compound, system, method, remark, result
bare α-Al2O3(0001), "recoil ejection of Al from the surface, kick 50° from the outward normal at a random open azimuth to the Al atom, which has 3 Al-O bonds to the surface and is outermost, 1.37 nm² cell at 0 K", r²SCAN, not checked against measurements, energy cost of removing a neutral aluminum atom with all atomic positions fixed 14.37 eV
clean TiN(100) after substituting O for N at 2.8 nm⁻², "recoil ejection of Ti from the surface, kick along the outward normal to Ti, 3 Ti-N and 2 Ti-O bonds to the surface, 0.22 Å below the highest atom, 0.71 nm² cell at 0 K", r²SCAN, not checked against measurements; the free atom's calculated spin isn't the real one's, energy cost of removing a neutral titanium atom with all atomic positions fixed 8.21 eV
"rearranged form of bare monoclinic HfO2(001), then modified (added HCl: 0.9 per nm²)", "recoil ejection of Hf from the surface, kick along the outward normal to Hf, 5 Hf-O and 1 Hf-Cl bonds to the surface, 1.97 Å below the highest atom, 1.06 nm² cell at 0 K", r²SCAN, not checked against measurements, energy cost of removing a neutral hafnium atom with all atomic positions fixed 24.25 eV
Cl-substituted monolayer MoS2 (2.9 Cl per nm² on S sites), "recoil ejection of MoCl from the surface, Mo at z_top − 1.90 Å (z_top = highest atom), MoCl kicked as one unit along the outward normal with its shared ligands, bonded to the surface via 4 Mo-S, 1 Mo-Cl and 2 Cl-Mo, A = 1.40 nm², T = 0 K", PBEsol on r2SCAN geometries, not checked against measurements, energy cost of removing a neutral MoCl group with both fragment and surface held rigid 10.62 eV
"dimerized Si(100) (2×1) carrying 3.4 F atoms/nm² on former OH sites of an adlayer of one OH and one H per dimer, with all OH lined up on one side of the row", "recoil ejection of SiF from the surface, entire SiF fragment knocked perpendicularly away from the surface, initially held by 3 Si–Si bonds with its Si atom 1.51 Å lower than the highest atom, lateral cell area 1.18 nm², 0 K", PBEsol on r2SCAN geometries, the same calculation in r2SCAN missed its lab check on differences between elements' cohesive energies, energy cost of removing a neutral SiF group with both fragment and surface held rigid 6.39 eV
"molybdenum (100) (clean starting surface, added nitrogen coverage 10.1 nm⁻²)", "recoil ejection of Mo from the surface, Mo given momentum along the outward surface normal, 9 Mo-Mo and 4 Mo-N bonds to the rest of the surface, Δz = 0.25 Å below the highest atom, 0.79 nm² cell, 0 K", r²SCAN, this method missed its lab check on differences between elements' cohesive energies, energy cost of removing a neutral molybdenum atom with all atomic positions fixed 7.60 eV
"Cu(100), with half a layer of Cl in fourfold hollows (c(2×2))", "recoil ejection of Cu from the surface, kick along the outward normal to the Cu atom, which has 8 Cu-Cu and 2 Cu-Cl bonds to the surface and lies 1.66 Å below the highest atom, 1.01 nm² cell at 0 K", PBEsol on r2SCAN geometries, the same calculation in r2SCAN missed its lab check on differences between elements' cohesive energies, energy cost of removing a neutral copper atom with all atomic positions fixed 4.43 eV
"Si0.5Ge0.5(100) with Si–OH and Ge–H on each dimer, the two orientations alternating along the row", "recoil ejection of Si(OH) from the surface, kick along the outward normal to the group Si(OH) as a whole, which has 2 Si-Ge and 1 Si-Si bonds to the surface and whose Si lies 2.13 Å below the highest atom, 1.22 nm² cell at 0 K", HSE06 on r2SCAN geometries, not checked against measurements, energy cost of removing a neutral Si(OH) group with both fragment and surface held rigid 6.01 eV
β-Si3N4 (0001) with surface densities of 6.0 Cl and 6.0 NH per square nanometre, "recoil ejection of N from the surface, momentum imparted along the outward normal to N lying 1.73 Å below the uppermost atom and held to the surface by 3 N-Si bonds, 1.50 nm² surface cell at 0 K", HSE06 on r2SCAN geometries, not checked against measurements, energy cost of removing a neutral nitrogen atom with all atomic positions fixed 11.02 eV